Calculated properties

gaseous Si(NMe2)3(iPr-amd), iPr-amd: N,N'-diisopropylacetamidinato | PBE0-D3(BJ) | permanent electric dipole moment: 2.29 D | HOMO level: -6.05 eV | calculated E_LUMO − E_HOMO: 5.74 eV | zero-point vibrational energy (ZPVE): 1301.1 kJ/mol | molar entropy under standard conditions of pressure, 298 K: 729 J/(mol K) | harmonic frequency of the strongest IR band: 1709 cm-1
gaseous Sc(iPr)Cl2 | PBE0-D3(BJ) | permanent electric dipole moment: 3.30 D | HOMO level: -6.83 eV | calculated E_LUMO − E_HOMO: 4.73 eV | zero-point vibrational energy (ZPVE): 245.1 kJ/mol | molar entropy under standard conditions of pressure, 298 K: 416 J/(mol K) | harmonic frequency of the strongest IR band: 463 cm-1
isolated system of one neutral scandium atom and one neutral cobalt atom, lowest electronic state found, positive if the Co end is positive | scalar-relativistic r²SCAN | dipole moment with the atoms 0.2 Å apart: 1.50 D | dipole moment with the atoms 0.25 Å apart: -3.16 D | dipole moment with the atoms 0.3 Å apart: -3.37 D | dipole moment with the atoms 0.35 Å apart: -3.52 D | dipole moment with the atoms 0.4 Å apart: 0.75 D | dipole moment with the atoms 0.45 Å apart: -0.27 D
isolated system of one neutral hydrogen atom and one neutral niobium atom, lowest electronic state found, positive if the Nb end is positive | scalar-relativistic r²SCAN | dipole moment with the atoms 0.6 Å apart: 0.42 D | dipole moment with the atoms 0.7 Å apart: 0.56 D | dipole moment with the atoms 0.8 Å apart: 0.70 D | dipole moment with the atoms 0.9 Å apart: 0.84 D | dipole moment with the atoms 1 Å apart: 0.96 D | dipole moment with the atoms 1.1 Å apart: 1.07 D
isolated system of one neutral boron atom and one neutral antimony atom, lowest electronic state found, positive if the Sb end is positive | scalar-relativistic r²SCAN | dipole moment with the atoms 1.5 Å apart: 0.24 D | dipole moment with the atoms 1.6 Å apart: 0.18 D | dipole moment with the atoms 1.8 Å apart: 0.78 D | dipole moment with the atoms 2 Å apart: 0.68 D
gaseous [Zn(iPr)2]2 | PBE0-D3(BJ) | permanent electric dipole moment: 0.10 D | HOMO level: -6.26 eV | calculated E_LUMO − E_HOMO: 5.59 eV | zero-point vibrational energy (ZPVE): 975.3 kJ/mol | molar entropy under standard conditions of pressure, 298 K: 669 J/(mol K) | harmonic frequency of the strongest IR band: 3003 cm-1
isolated system of one neutral lanthanum atom and one neutral thallium atom, lowest electronic state found, positive if the Tl end is positive | scalar-relativistic r²SCAN | dipole moment with the atoms 1.5 Å apart: -7.03 D | dipole moment with the atoms 1.6 Å apart: -7.36 D | dipole moment with the atoms 1.8 Å apart: -7.45 D | dipole moment with the atoms 2 Å apart: -7.19 D | dipole moment with the atoms 2.2 Å apart: -6.90 D | dipole moment with the atoms 2.4 Å apart: -2.16 D
gaseous MoMeCl4, name: tetrachloro(methyl)molybdenum | ωB97M-V without VV10//ωB97X-D3(BJ) | net dipole moment: 1.95 D
gaseous Mo(N(SiH3)2)(OH)F4 | ωB97X-D3(BJ) | net dipole moment: 4.03 D
gaseous NHBr2 | PBE0-D3(BJ) | permanent electric dipole moment: 1.16 D | HOMO level: -7.58 eV | calculated E_LUMO − E_HOMO: 4.94 eV | zero-point vibrational energy (ZPVE): 42.3 kJ/mol | molar entropy under standard conditions of pressure, 298 K: 298 J/(mol K) | harmonic frequency of the strongest IR band: 3498 cm-1
gaseous Mn(nacnac)2, nacnac: N,N'-dimethyl-2,4-pentanediiminato | PBE0-D3(BJ) | permanent electric dipole moment: 0.00 D | HOMO level: -4.62 eV | calculated E_LUMO − E_HOMO: 3.78 eV | zero-point vibrational energy (ZPVE): 1013.9 kJ/mol | molar entropy under standard conditions of pressure, 298 K: 686 J/(mol K) | harmonic frequency of the strongest IR band: 1544 cm-1
gaseous InF3(CO) | PBE0-D3(BJ) | permanent electric dipole moment: 2.99 D | HOMO level: -10.67 eV | calculated E_LUMO − E_HOMO: 7.90 eV | zero-point vibrational energy (ZPVE): 31.4 kJ/mol | molar entropy under standard conditions of pressure, 298 K: 385 J/(mol K) | harmonic frequency of the strongest IR band: 619 cm-1
gaseous RhMeCl2, name: dichloro(methyl)rhodium | ωB97M-V without VV10//ωB97X-D3(BJ) (remark: a ground state's spin is unsure) | net dipole moment: 1.48 D
gaseous [LuMe3]2 | PBE0-D3(BJ) | permanent electric dipole moment: 0.04 D | HOMO level: -6.46 eV | calculated E_LUMO − E_HOMO: 5.34 eV | zero-point vibrational energy (ZPVE): 527.4 kJ/mol | molar entropy under standard conditions of pressure, 298 K: 627 J/(mol K) | harmonic frequency of the strongest IR band: 544 cm-1
isolated system of one neutral antimony atom and one neutral cesium atom, lowest electronic state found, positive if the Cs end is positive | scalar-relativistic r²SCAN | dipole moment with the atoms 2.4 Å apart: 6.95 D | dipole moment with the atoms 2.6 Å apart: 7.07 D | dipole moment with the atoms 2.8 Å apart: 8.12 D | dipole moment with the atoms 3 Å apart: 9.11 D
isolated system of one neutral silver atom and one neutral cesium atom, lowest electronic state found, positive if the Cs end is positive | scalar-relativistic r²SCAN | dipole moment with the atoms 0.8 Å apart: 0.12 D | dipole moment with the atoms 0.9 Å apart: -1.09 D | dipole moment with the atoms 1 Å apart: 2.23 D | dipole moment with the atoms 1.1 Å apart: 3.91 D | dipole moment with the atoms 1.2 Å apart: 4.85 D | dipole moment with the atoms 1.3 Å apart: 5.42 D